First-principles data

monoclinic C16H8MnN10O4 [P2_1/c, #14] by r²SCAN+rVV10 → distance between the nearest oxygen and hydrogen atoms 0.97 Å, distance between the nearest carbon and nitrogen atoms 1.15 Å, minimum C–C interatomic distance 1.40 Å, distance between the nearest manganese and oxygen atoms 2.13 Å
Ta4Ir [I4/m] by r2SCAN → distance between the nearest tantalum and iridium atoms 2.80 Å
tetragonal barium neodymium cobalt sulfide (BaNd2CoS5) [I4/mcm, #140] by r2SCAN → distance between the nearest cobalt and sulfur atoms 2.25 Å, distance between the nearest neodymium and sulfur atoms 2.80 Å, distance between the nearest barium and sulfur atoms 3.39 Å
tetragonal Ca-Hf-Pt compound CaHf2Pt2 [I4/mmm, #139] by r2SCAN → minimum Pt–Pt interatomic distance 2.63 Å, distance between the nearest hafnium and platinum atoms 2.67 Å, distance between the nearest calcium and platinum atoms 3.50 Å
Ca3Y4Se8 [C2/m] by r²SCAN+rVV10 → distance between the nearest yttrium and selenium atoms 2.85 Å, distance between the nearest calcium and selenium atoms 2.89 Å
monoclinic CsNiNbO2F4 [C2, #5] by r²SCAN+U → distance between the nearest niobium and oxygen atoms 1.78 Å, distance between the nearest nickel and fluorine atoms 1.99 Å, distance between the nearest nickel and oxygen atoms 1.99 Å, distance between the nearest niobium and fluorine atoms 2.00 Å, distance between the nearest cesium and fluorine atoms 3.11 Å
hexagonal La-Cu-Ga compound LaCuGa [P6_3/mmc, #194] by r2SCAN → distance between the nearest copper and gallium atoms 2.53 Å, distance between the nearest lanthanum and copper atoms 3.24 Å
orthorhombic Zr-Rh compound Zr3Rh5 [Cmmm, #65] by r2SCAN → distance between the nearest zirconium and rhodium atoms 2.64 Å